DFT results

Task: estimate the HSE06//r2SCAN+rVV10 result for the reaction HBr(g) → HBr(surface, split or whole) on bare m-ZrO2(001) + 5.6 HBr(ads)/nm² in a rearranged geometry (1.07 nm² cell) (remark: not checked against measurements; a rebuilt layer, which a real surface needn't reach).
Answer: mean reaction energy (from zero up to this coverage) -1.29 eV and mean reaction energy (from 2.8 per nm² up to this coverage) -0.83 eV

Task: estimate the RPBE//r2SCAN+rVV10 result for the reaction 1/2 Br2(g) → Br(surface) on Br-covered Si(111) at 15.6 Br atoms/nm², starting from the clean (2×2) reconstruction with adatoms and rest atoms (1.53 nm² cell) (remark: r2SCAN+rVV10 missed its lab check on metals; a rebuilt layer, which a real surface needn't reach).
Answer: mean reaction energy (from zero up to this coverage) -1.08 eV and mean reaction energy (from 11.7 per nm² up to this coverage) -0.57 eV